First-principles data

We ran r2SCAN on calcium diazide [Fddd, no. 70] and found that its hole mass (along b) is 2.2 m_e and its hole mass (along a) is 8.0 m_e.